Calculations on the reaction GeH3* → GeH2* + H* (decomposition of an adsorbed fragment; the group's H moves to a surface Ge atom that is bonded to its site, and its Ge atom bonds to a surface Ge atom that is bonded to its site) at neighbouring atoms of two dimers in one row (Ge-GeH3 and Ge-H) on Ge(001) 2×1 surface without co-adsorbates (surface supercell of 2.56 nm²) with r2SCAN+rVV10 yield a H-Ge distance at the transition state (a bond that the reaction forms) of 1.57 Å, a Ge-Ge distance at the transition state (a bond that the reaction forms) of 2.75 Å, a Ge-H distance at the transition state (a bond that the reaction breaks) of 2.48 Å and a lower bound on the transition state's imaginary frequency of 91 cm-1.